Calculated properties

[DFT (r2SCAN)] orthorhombic ordered Sc1.5In0.5TiZnN (space group Fmmm) (remark: doubtful: the cell and its end members may not have kept one structure): mixing energy relative to Sc2TiZnN and In2TiZnN in the P4/mmm structure = -8.554 meV atom⁻¹